Computed values

With DFT-r2SCAN, we obtain for Sr2ScAg3Sn4 [P-4m2] a mean Bader charge on strontium atoms of 1.42 e, a mean Bader charge on scandium atoms of 1.49 e, a mean Bader charge on silver atoms of -0.61 e and a mean Bader charge on tin atoms of -0.63 e.
Calculations on Mg2TiPd9 [P4/mmm] with DFT-r2SCAN yield a mean Bader charge on magnesium atoms of 1.61 e, a mean Bader charge on titanium atoms of 1.60 e and a mean Bader charge on palladium atoms of -0.54 e.